Computed values

Rb2PbCl6 (P-3m1) (on the lattice of Cs2PbCl6) was studied in DFT-PBEsol (remark: without LO-TO splitting), where its maximum zone-center phonon frequency (no LO-TO splitting) equals 260 cm-1.
Within DFT (r2SCAN), CaMgGe (F-43m) is found to have a mh* (harmonic average over directions) of 0.994 m₀.
Within LAK, MgLaNi2Si2 (P-3m1) is found to have a density of electronic states g(E) within roughly 0.2 eV on either side of the Fermi level of 0.598 states/eV per atom.
Within DFT-PBEsol, Ti₃NbN₄ (Pmm2) is found to have a calculated Eg of 0.00 eV.
Within DFT (r2SCAN), AgIn3P2Se2 (P-4m2) is found to have a lattice constant a of 4.194 Å, a length of lattice vector c of 12.24 Å, a density ρ of 5.187 g/cm^3 and an average nearest-neighbour interatomic distance of 2.584 Å.
Na₄SSe (P4/mmm) was studied in DFT (LDA), where its formation energy from the elements equals -1.11 eV atom⁻¹.
Within AM05, Ba₂YAsO₆ (Fm-3m) is found to have a calculated direct band gap of 3.345 eV.
Within r2SCAN+D4, MgCd₃SeTe₃ (R3m) (under +1.2% shear between [11-20] and [0001]) is found to have a calculated Eg of 1.35 eV.
Ga3AlN3Sb (Cm) (-1.2% biaxial strain in the (001) plane) was studied in DFT (r2SCAN), where its V/N equals 14.4 Å³/atom.
Within r2SCAN+D3(BJ), SrAgO₂ (C2/m) (uniaxial [001] strain of +2.4%, laterally clamped) is found to have a lowest zone-center optical phonon frequency (negative if imaginary) of 63.19 cm-1.
Sr₄ZnIn (P4/mmm) (uniaxial [001] strain of +2.4%, laterally clamped) was studied in SevenNet-0 (machine-learned potential), where its E_strain equals 1.628 meV/atom and its stress along the uniaxial loading direction (positive for tension) equals 0.605 GPa.
Within DFT-PBEsol, KLi₂Sb (Fm-3m) is found to have a density ρ of 3.212 g/cm^3, an average nearest-neighbour interatomic distance of 3.084 Å, a lattice constant a of 7.123 Å and an average of the 8 shortest interatomic distances from the Li site of 3.084 Å.